Computed values

Q: What does LAK on r2SCAN geometries give for a Ga atom (bonded to 4 O; 3.96 Å from the defect) at an O vacancy with one H 2.8 Å away (charge -1; as H on metal; the missing O was bonded to 3 Ga; the metals nearest to the vacant site are Ga at 1.5 Å, Ga at 1.6 Å, Ga at 2.3 Å, Ga at 2.9 Å and Ga at 3.1 Å) in amorphous Ga-Zn oxide (Ga:Zn = 5:1) (remark: such values missed their lab check; a learned potential made the glass; metals trap two of the electrons)?
A: The quadrupole coupling C_Q of ⁷¹Ga is 8.2 MHz.

Q: What does r²SCAN give for a Zn atom (bonded to 4 O; 3.31 Å from the defect) at an O vacancy with one H 2.3 Å away (charge -1; as H on metal; the missing O was bonded to 1 In and 4 Zn; the metals nearest to the vacant site are Zn at 1.5 Å, Zn at 1.7 Å, Zn at 2.0 Å, Zn at 2.4 Å and In at 2.4 Å) in a-InZnO (In:Zn = 1:5) (remark: not checked against measurements; a learned potential made the glass; it may ionize in a larger cell; metals trap two of the electrons, and in HSE06 such forms are almost never as stable as charge +1; without the cell's charged background, about 0.2 eV higher per unit of positive charge; with the core hole its sign may differ)?
A: The initial-state Zn 1s binding-energy shift (relative to its element's mean in the defect-free film) is 0.28 eV and the initial-state Zn 1s binding-energy shift (relative to the same atom without the defect) is -0.05 eV.

Task: estimate the rev-vdW-DF2 result for the reaction SiN(CH3)2* → N(CH3)2* + Si* on Mo/Si-terminated tetragonal MoSi2(110).
Answer: N-Si distance in the transition state (breaking bond) 2.75 Å, magnitude of the transition state's imaginary frequency (rigid slab) 80 cm-1, net Bader charge on the adsorbate in the transition state -0.15 e and zero-point correction to the forward barrier -0.06 eV

Q: What does RPBE//r2SCAN+rVV10 give for a neutral Se atom on As's site in clean GaAs(111)B-2×2 (1.66 nm² cell) (remark: r2SCAN+rVV10 missed its lab check)?
A: The segregation energy from the fifth atomic layer to the top atomic layer (a threefold site) (negative if favourable) is -0.45 eV.

Task: estimate the r2SCAN with HSE06 band edges result for C replacing O (C_O) in distorted-rutile niobium dioxide in I41/a (site 16f (3 Nb, ⟨d⟩ = 2.04 Å), chemical potentials of the pure elements) (remark: a lower state may be missing; not checked against measurements).
Answer: formation energy with Fermi level in mid gap 5.70 eV and most stable charge with Fermi level in mid gap 0.00 e

Task: estimate the DLPNO-CCSD(T)/CBS//B3LYP-D4 plus ωB97M-V/SMD solvation result for the splitting of the Si–Si bond of the Si model cluster SiH3-SiH3 on reaction with the OH⁻ anion under aqueous conditions (1 further explicit water, etchant at 1 mol/L, associative path) (remark: this method missed its lab check; with so few waters the barrier may be far off).
Answer: Gibbs energy barrier at 25 °C (largest rise from the reactants or any minimum reached first) 39.9 kJ/mol and log10 of the Eyring rate per bond in s⁻¹ (25 °C, 1 mol/L of etchant) 5.8

Task: estimate the rev-vdW-DF2 result for [CH3][N]1[SiH]2[N]([CH3])[C]12[CH3] adsorbed on Ni/Si-terminated NiSi(010) (axes b < a < c) (remark: this method missed its lab check; a pose with a barely broken bond is lower; some starts fell apart, so it may be short-lived).
Answer: adsorption energy (negative if bound) -3.26 eV and formation energy (against CH4(g), NH3(g), SiH4(g) and H2(g)) 2.11 eV

Task: estimate the r²SCAN result for Al replacing In neighboring Mo replacing In (Al_In–Mo_In) in bixbyite indium(III) oxide (charge +3, on the In site with 6 O at 2.18 Å and the In site with 6 O at 2.13 to 2.23 Å, atom: Mo with 6 O at 1.82 to 2.18 Å, part of the defect).
Answer: Bader charge of Mo (ground state) 2.78 e

Q: What does r2SCAN ΔSCF on r2SCAN+rVV10 geometries give for a C atom (in C5H5FeO3; bonded to H, 2 C and Fe; one of 3 alike) of the adsorbed product of the step O-Fe(C5H5)* + O3 → O-Fe(C5H5O3)* (earlier: FeCp2 binds at O-H and loses Cp as CpH) on hydroxylated α-cristobalite SiO2(101) (single silanols, 4.9 OH/nm²) (adsorbate coverage of 0.61 per nm²) (remark: not checked against measurements; the product may have lower forms; less sure, as electrons probably drifted into a level that the hole pulls down)?
A: The core-level C 1s binding-energy shift (relative to C bonded to H, 2 C and Fe in gaseous FeCp2) is 0.13 eV and the final-state (screening) part of the C 1s shift (relative to C bonded to H, 2 C and Fe in gaseous FeCp2) is -0.67 eV.

Q: What does r2SCAN+rVV10//rev-vdW-DF2 give for the reaction Ni(dmap)2(g) + CH3CH(CH3)OH(g) → Ni(s) + CH3C(CH3)O(g) + 2 HCN(g) + 2 CO(g) + 6 CH4(g) (dmap: 1-dimethylamino-2-propoxide) (remark: this method missed its lab check, putting depositions too far uphill)?
A: The electronic reaction energy is 3.35 eV, the reaction free energy with each gas at 1 bar (200 °C) is -4.50 eV, the reaction free energy with each gas at 1 bar (300 °C) is -5.95 eV and the reaction free energy with each gas at 1 bar (400 °C) is -7.38 eV.

Task: estimate the PBEsol ΔSCF on r2SCAN+rVV10 geometries result for a C atom (bonded to 3 H and Si; one of 3 alike) of intact adsorbed SiHMe3 on amorphous HfO2 with 6.7 F per nm² (coverage 0.84 per nm²) (remark: not checked against measurements; one small patch, and a learned potential made the glass; the surface is metastable, as it has a lower form).
Answer: core-level C 1s binding-energy shift (relative to C bonded to 3 H and Si in gaseous SiHMe3) -0.13 eV

Task: estimate the rev-vdW-DF2 result for the decomposition of SiCl4* to SiCl3* + Cl* over Co/Si-terminated CoSi(100) in the presence of coadsorbed PF3 (3.4 nm⁻²) (surface cell area 1.17 nm²) (remark: this method missed its lab check on clean surfaces' barriers; any barrier to entering the layer is left out; DFT didn't follow the whole path).
Answer: energy of the transition state relative to the gas-phase reactant -0.22 eV

Q: What does r2SCAN+rVV10//rev-vdW-DF2 give for SiH3CH3 on Si-terminated NiSi2(111) with 5.2 preadsorbed CH2CHCH2 per nm² (surface cell area 1.15 nm²) (remark: the same calculation in rev-vdW-DF2 missed its lab check on clean surfaces; the surface itself rearranges; the layer has a lower arrangement that the search missed; the search may have missed a lower arrangement of the layer)?
A: The adsorption energy (negative if bound) is -0.29 eV and the change in adsorption energy from the clean surface (positive if weaker) is -0.02 eV.

Q: What does r²SCAN give for a N3≡Ga• dangling bond near the Al2O3/Al0.25Ga0.75N(0001) interface (0.9 Å into the Al0.25Ga0.75N from interface 1, the Ga face, (0001), of Al0.25Ga0.75N against Al2O3, total charge 0, reaction: among the atoms of Ga-F + H2O, a step that breaks Ga-F, O-Al, Al-F and O-H and forms O-H, Al-O and Al-F) (remark: one path at one site in one model; a more direct path may be much lower; not checked against measurements)?
A: The energy of the transition state relative to the neutral passivated site alone and H2O in the gas is 1.26 eV.

Task: estimate the RPBE ΔSCF on r2SCAN+rVV10 geometries result for a C atom (bonded to 3 H and C; C-C 1.53 Å; one of 3 alike) of intact adsorbed Hf(NEtMe)4 on Mo(110) with one threefold-site O atom per two top-layer Mo atoms (2×1 periodicity) (adsorbate coverage of 0.55 per nm²) (remark: not checked against measurements; at best metastable, as a reacted form is lower).
Answer: core-level C 1s binding-energy shift (relative to C bonded to 3 H and C in gaseous Hf(NEtMe)4, after adding the adsorbate-free surface's work function) -0.51 eV

Task: estimate the r²SCAN result for H_i in a-Ga-Sn-Zn-O (Ga:Sn:Zn = 1:2:4) (charge state q = +1, hydroxyl with r(O–Sn) = 2.04 Å, r(O–Zn) = 2.07, 2.37 Å and r(H···O) = 1.5 Å to the next O) (remark: a learned potential made the glass; this method's wavenumbers just missed their lab check).
Answer: harmonic O-H stretch wavenumber 2572 cm-1, O-H bond length 1.027 Å and Bader charge of H 0.64 e